Computed values

* InGeSiP (Pmn21): r2SCAN+rVV10 density 4.44 g/cm³, energy above competing phases 18 meV/atom, cohesive energy 3.93 eV/atom
* AcCdPO (R-3m, No. 166): Boltzmann equation in r2SCAN share of the lattice thermal conductivity that is tunnelling between modes at 300 K by the Boltzmann equation in r2SCAN 2.43 %, ratio of the lattice thermal conductivity in r2SCAN at 300 K in the best direction to that in the worst 1.6, lattice thermal conductivity in r2SCAN at 300 K in the worst direction 3.92 W/(m K), mean width of the phonons, as a share of their frequency, in r2SCAN at 300 K 1.7 %, mean lattice thermal conductivity at 300 K by the Boltzmann equation in r2SCAN 5.54 W/(m K)
* NdBN<sub>2</sub> (P2<sub>1</sub>, No. 4): r2SCAN+rVV10 (remark: 4f levels left out) calculated band gap 2.0 eV
* Ca<sub>2</sub>Pd<sub>2</sub>Ge (P4/mbm, No. 127): r2SCAN meta-GGA net moment 0.0 μB/atom
* Ba<sub>3</sub>ScTe<sub>5</sub> (P6<sub>3</sub>/mcm, No. 193): r2SCAN+rVV10 contrast of the reflectance between polarisations at 633 nm 16 points, redness a* less yellowness b* 2.0
* Cs<sub>3</sub>LiMgSe<sub>2</sub>I<sub>2</sub> (001) surface (I-4m2, No. 119): r2SCAN+rVV10 surface energy 0.3 J/m2
* Mg<sub>2</sub>Os<sub>4</sub>Si<sub>5</sub> (Ibam, No. 72): r2SCAN, from the Fermi surface mean plasma frequency 0.55 eV
* Sc<sub>4</sub>MgHfOs<sub>4</sub> (P4/mmm, No. 123): Meep, on r2SCAN wire grid's extinction ratio at 365 nm 38.1 dB, wire grid's transmittance at 365 nm 63 %
* FeP4 (C2221): r2SCAN meta-GGA energy of formation -0.3 eV/atom
* Cu2HgSiS4 (I-4), temperature: 600, bands: hse06, doping: 21: Boltzmann transport with scattering in proportion to the density of states (r2SCAN's bands fitted to HSE06's, with spin-orbit coupling) Seebeck coefficient with 10²¹ holes per cm³ at 600 K, with scattering in proportion to the density of states 119 μV/K
* Cu6Mn13Al5Te24 (C222): r2SCAN+rVV10 mean linear thermal expansion at 300 K in the full quasi-harmonic approximation by r2SCAN 5.3 10⁻⁶/K, share of the positive part of the expansion at 300 K that modes with a negative Grüneisen parameter cancel, by r2SCAN with dispersion forces 49 %
* Mn2BPN4 (I-4), temperature: 300: Boltzmann equation in r2SCAN (remark: without scattering by spins) mean lattice thermal conductivity at 300 K by the Boltzmann equation in r2SCAN 44.67 W/(m K), lattice thermal conductivity in r2SCAN at 300 K in the worst direction 42.3 W/(m K), ratio of the best direction's lattice thermal conductivity to the worst's at 300 K by the Boltzmann equation in r2SCAN 1.08
* Li<sub>2</sub>Mg<sub>3</sub>Be<sub>12</sub>SiN<sub>12</sub> (P-31m, No. 162): HSE06 hybrid DFT density 3.06 g/cm³, energy above competing phases 73 meV/atom
* KZnAlAs<sub>2</sub> (I-4m2, No. 119), temperature: 300: Boltzmann equation in PET-MAD, on a structure that the potential relaxed and DFT didn't mean lattice thermal conductivity at 300 K by the Boltzmann equation in a learned potential 3.28 W/(m K), lattice thermal conductivity in its best direction at 300 K by the Boltzmann equation in a learned potential 4.38 W/(m K), lattice thermal conductivity in its worst direction at 300 K by the Boltzmann equation in a learned potential 1.08 W/(m K), ratio of the best direction's lattice thermal conductivity to the worst's at 300 K by the Boltzmann equation in a learned potential 4.05, mean lattice thermal conductivity with one isotope of each element at 300 K by the Boltzmann equation in a learned potential 3.30 W/(m K), mean width of the phonons, as a share of their frequency, at 300 K by the Boltzmann equation in a learned potential 2.14 %
* Mo<sub>2</sub>Tc (102) surface (P4<sub>2</sub>/mmc, No. 131): r2SCAN+rVV10 surface energy 3.5 J/m2
* magnesioferrite (MgFe<sub>2</sub>O<sub>4</sub>): r2SCAN+U largest atomic moment 4.03 μB, magnetisation 0.00 T, lead of parallel spins over the best other order -2 meV per magnetic atom; vs lab value: ordered moment 2.48 μB (spinel, for Fe, Fe3+ on octahedral B site, 14 mol% Mg on A sites, neutron diffraction), saturation magnetisation 0.14 T (spinel)
* CsGaBi<sub>2</sub>Sb<sub>2</sub> (Pnma, No. 62): r2SCAN+rVV10 energy of formation -0.3 eV/atom
* Fe2SiS4 (P-42m): Meep, on r2SCAN with the gap of HSE06 wire-grid extinction ratio at 193 nm 23.6 dB, wire-grid transmittance at 193 nm 34 %
* Sr<sub>3</sub>NiO<sub>4</sub> (Pmmm, No. 47): r2SCAN+U volume 15 Å³/atom
* InSiTe<sub>3</sub> (R-3, No. 148): r2SCAN+rVV10 energy of formation -0.3 eV/atom
* W<sub>3</sub>Re<sub>2</sub>C<sub>2</sub>N (P-6m2, No. 187): DFT (PBEsol) bulk modulus 402 GPa
* LiNi<sub>6</sub>RhH<sub>10</sub> (Cmmm, No. 65): r2SCAN meta-GGA bulk modulus 137 GPa
* LiTaO2 (R3m): TASK calculated excess of the least direct gap over the band gap in TASK 0.00 eV
* Bi<sub>2</sub>CdTe<sub>4</sub> (R-3m, No. 166), temperature: 600, bands: hse06, doping: 19: Boltzmann transport in two models of scattering (r2SCAN's bands fitted to HSE06's, with spin-orbit coupling) two-signed Seebeck coefficient at 600 K 0.0 μV/K
* (NO)(PF<sub>6</sub>) (R3, No. 146): BSE on r2SCAN linear dichroism of the N K edge 25.91 Mb, depth of the N K edge's first peak under the conduction band by the Bethe-Salpeter equation 9.5 eV
* NiTaO4 (I41md): r2SCAN+U volume 11 Å³/atom
* VO<sub>2</sub>F (Cmcm, No. 63): r2SCAN+rVV10 density 3.65 g/cm³, cohesive energy 5.51 eV/atom
* CeHf<sub>7</sub>O<sub>16</sub> (C2, No. 5): r2SCAN meta-GGA shear modulus 69 GPa, Young's modulus 181 GPa
* Cs5SnBi2P (Pnma): r2SCAN+rVV10 shear modulus 6 GPa, Young's modulus 15 GPa
* CdBeSe<sub>2</sub> (I-42d, No. 122): DD-r2SCANH with spin-orbit coupling calculated band gap 3.1 eV
* Ba<sub>4</sub>Pd (I4/mmm, No. 139): r2SCAN+rVV10, from the Fermi surface mean plasma frequency 2.02 eV
* CaNi3O5 (P21/m): r2SCAN, harmonic lowest optical phonon at Γ (negative if imaginary) by r2SCAN -237 cm⁻¹, highest phonon at Γ without the LO shift by r2SCAN 653 cm⁻¹, lowest phonon among the waves that double the cell (negative if imaginary) by r2SCAN -276 cm⁻¹, most imaginary phonon (negative, or 0 if there is none) by r2SCAN -276 cm⁻¹, top of the phonon spectrum by r2SCAN 653 cm⁻¹